Computed values

formula; symmetry; system; method; remark; result
2H-tungsten(IV) selenide; -; phosphorus–rhenium defect pair (P_{Se}–Re_{W}), 2H polytype, at the measured lattice, charge 0, Cs symmetry, local vibrational mode: the 3rd highest of 3; r²SCAN; -; "kinetic energy distribution (KED) fraction for the P atom in the defect 0.88; fractional contribution to the mode kinetic energy from a Re neighbour 2.42 Å away from the P of the defect 0.06; fractional contribution to the mode kinetic energy from a W neighbour 2.43 Å away from the P of the defect 0.04; inclination to the c axis of the motion of the phosphorus atom in the defect 86 deg"
wurtzite gallium(III) nitride; No. 186; beryllium–manganese defect pair (Be_{Ga}–Mn_{Ga}), charge +1, Cs symmetry, local vibrational mode: the highest of 3 found about its light atoms, in a phonon gap; r²SCAN; -; "fractional contribution to the mode's kinetic energy from the larger contributor of 2 nitrogen atoms 1.74 Å from the defect's beryllium 0.27; kinetic energy distribution (KED) fraction for the Be atom in the defect 0.26; squared amplitude of the normalised mass-weighted eigenvector on one N atom at a distance of 1.75 Å from the defect Be 0.12; fractional contribution to the mode's kinetic energy from the smaller contributor of 2 nitrogen atoms 1.74 Å from the defect's beryllium 0.11; inclination to the c axis of the motion of the beryllium atom in the defect 90 deg"
wurtzite aluminium nitride; -; yttrium–hydrogen defect pair (Y_{Al}–H_{i}), charge +1, Cs symmetry, local vibrational mode: the highest of 4, mainly a stretch of N-H; r²SCAN; -; "kinetic energy distribution (KED) fraction for the H atom in the defect 0.94; squared amplitude of the normalised mass-weighted eigenvector on one N atom at a distance of 1.02 Å from the defect H 0.06; inclination to the c axis of the motion of the hydrogen atom in the defect 71 deg"
hafnium dioxide (HfO2); No. 29; carbon–scandium defect pair (C_{O}–Sc_{Hf}), charge +3, at a 3-fold site of O, C1 symmetry, local vibrational mode: the 3rd highest of 3; r²SCAN; may lie within the host's longitudinal optical band; "squared amplitude of the normalised mass-weighted eigenvector on one O atom at a distance of 1.31 Å from the defect C 0.42; squared amplitude of the normalised mass-weighted eigenvector on one O atom at a distance of 1.33 Å from the defect C 0.40; kinetic energy distribution (KED) fraction for the C atom in the defect 0.14"
wurtzite beryllia; No. 186; boron–hydrogen defect pair (B_{Be}–H_{i}), charge 0, Cs symmetry, local vibrational mode: the highest of 3, mainly a stretch of B-H; r²SCAN; -; "kinetic energy distribution (KED) fraction for the H atom in the defect 0.94; kinetic energy distribution (KED) fraction for the B atom in the defect 0.06; inclination to the c axis of the motion of the hydrogen atom in the defect 70 deg"
bixbyite In2O3; Ia-3; Mo on In's site next to Si on In's site, charge +2, C1 symmetry, local vibrational mode: the 3rd highest of 4 found about its light atoms; r²SCAN; -; "fractional contribution to the mode's kinetic energy from the larger contributor of 2 oxygen atoms 1.70 Å from the defect's silicon 0.39; kinetic energy distribution (KED) fraction for the Si atom in the defect 0.32; fractional contribution to the mode's kinetic energy from the smaller contributor of 2 oxygen atoms 1.70 Å from the defect's silicon 0.20; vibration angle of the defect's Si atom from a ⟨100⟩ direction 9 deg"
4H-carborundum; No. 186; magnesium–fluorine defect pair (Mg_{Si}–F_{i}), 4H polytype, charge 0, Cs symmetry, local vibrational mode: the 3rd highest of 6, in a phonon gap; r²SCAN; -; "fractional contribution to the mode kinetic energy from a C neighbour 2.01 Å away from the Mg of the defect 0.34; fractional contribution to the mode kinetic energy from a C neighbour 2.02 Å away from the Mg of the defect 0.25; kinetic energy distribution (KED) fraction for the Mg atom in the defect 0.12; greater of the fractional contributions to the mode kinetic energy from the 2 Si neighbours 2.55 Å away from the Mg of the defect 0.05; fraction of the mode's kinetic energy on a Si atom 2.55 Å from the defect's Mg atom (smaller fraction of 2 such atoms) 0.04"
cubic yttrium(III) oxide; -; aluminum–vacancy defect pair (Al_{Y}–Va_{O}), charge -2, C1 symmetry, local vibrational mode: the 2nd highest of 2, mainly a stretch of O-Al; r²SCAN; may lie within the host's longitudinal optical band; "fractional contribution to the mode's kinetic energy from the larger contributor of 2 oxygen atoms 1.83 Å from the defect's aluminum 0.44; kinetic energy distribution (KED) fraction for the Al atom in the defect 0.13; fractional contribution to the mode's kinetic energy from the smaller contributor of 2 oxygen atoms 1.83 Å from the defect's aluminum 0.11; mode KE fraction on one nearby O 0.02"
zinc blende aluminium arsenide; No. 216; oxygen–oxygen defect pair (O_{As}–O_{As}), charge +2, C2v symmetry, local vibrational mode: the 4th highest of 10 found about its light atoms, shared by the defect's O and O; r²SCAN; further local modes may be missing; "KE(O)/KE(mode) for one of the defect's two O atoms 0.37; mode kinetic energy fraction on the second of the defect's two O atoms 0.37; proportion of the vibrational mode's kinetic energy carried by an Al neighbour 1.94 Å away from the O of the defect (greatest share of 4 such neighbours) 0.04; fraction of the mode's kinetic energy on an Al atom 1.94 Å from the defect's O (2nd largest fraction among 4 such atoms) 0.04; KE(Al)/KE(mode) for Al at 1.94 Å from defect O (3rd highest ratio of 4 such atoms) 0.04; E_kin(atom)/E_kin(mode) for Al at 1.94 Å from the defect O (rank 4 of 4 such atoms, largest share first) 0.04"
diamond-cubic germanium; -; aluminum–nitrogen defect pair (Al_{Ge}–N_{Ge}), at the measured lattice, charge -2, Cs symmetry, local vibrational mode: the 3rd highest of 5; r²SCAN; the cell may be too small; "kinetic energy distribution (KED) fraction for the Al atom in the defect 0.60; greater of the fractional contributions to the mode kinetic energy from the 2 Ge neighbours 1.92 Å away from the N of the defect 0.10; fraction of the mode's kinetic energy on a Ge atom 1.92 Å from the defect's N atom (smaller fraction of 2 such atoms) 0.10; kinetic energy distribution (KED) fraction for the N atom in the defect 0.09; greater of the fractional contributions to the mode kinetic energy from the 2 Ge neighbours 2.55 Å away from the Al of the defect 0.04; fraction of the mode's kinetic energy on a Ge atom 2.55 Å from the defect's Al atom (smaller fraction of 2 such atoms) 0.04"
B1 magnesia; -; boron–fluorine defect pair (B_{Mg}–F_{O}), charge 0, Cs symmetry, local vibrational mode: the highest of 2; r²SCAN; -; "kinetic energy distribution (KED) fraction for the B atom in the defect 0.69; fractional contribution to the mode's kinetic energy from the larger contributor of 2 oxygen atoms 1.47 Å from the defect's boron 0.15; fractional contribution to the mode's kinetic energy from the smaller contributor of 2 oxygen atoms 1.47 Å from the defect's boron 0.13; vibration angle of the defect's B atom from a ⟨111⟩ direction 14 deg"
hexagonal germanium oxide; -; hydrogen–hydrogen defect pair (H_{i}–H_{i}), charge 0, C2 symmetry, local vibrational mode: the 3rd highest of 5, a rattling of H2 mixed with its rotation, which is far from harmonic, in a phonon gap; r²SCAN; -; "KE(H)/KE(mode) for one of the defect's two H atoms 0.83; mode kinetic energy fraction on the second of the defect's two H atoms 0.13; polar angle θ of the displacement relative to c (one H of the two in the defect) 70 deg"
carbon (C); No. 227; germanium–hydrogen defect pair (Ge_{C}–H_{i}), charge +1, C1 symmetry, local vibrational mode: the highest of 2, an asymmetric C-H-C stretch; r²SCAN; -; "kinetic energy distribution (KED) fraction for the H atom in the defect 0.97; vibration angle of the defect's H atom from a ⟨111⟩ direction 2 deg"
wurtzite zinc(II) oxide; No. 186; aluminum–sodium defect pair (Al_{Zn}–Na_{Zn}), charge 0, C1 symmetry, local vibrational mode: the 7th highest of 7, in a phonon gap; r²SCAN; -; "kinetic energy distribution (KED) fraction for the Al atom in the defect 0.28; squared amplitude of the normalised mass-weighted eigenvector on one O atom at a distance of 1.80 Å from the defect Al 0.15; fractional contribution to the mode's kinetic energy from the larger contributor of 2 oxygen atoms 1.79 Å from the defect's aluminum 0.08; fractional contribution to the mode's kinetic energy from the smaller contributor of 2 oxygen atoms 1.79 Å from the defect's aluminum 0.08; mode KE fraction on one nearby Zn 0.06; mode KE fraction on one nearby Na 0.03"
zinc blende gallium(III) arsenide; -; beryllium–tellurium defect pair (Be_{Ga}–Te_{As}), charge 0, C3v symmetry, local vibrational mode: the 2nd highest of 2; r²SCAN; -; "kinetic energy distribution (KED) fraction for the Be atom in the defect 0.94; vibration angle of the defect's Be atom from a ⟨111⟩ direction 0 deg"
zinc blende indium(III) phosphide; No. 216; nitrogen–phosphorus defect pair (N_{P}–P_{In}), charge 0, C3v symmetry, local vibrational mode: the highest of 7 found about its light atoms, 2-fold degenerate; r²SCAN; further local modes may be missing; kinetic energy distribution (KED) fraction for the N atom in the defect 0.94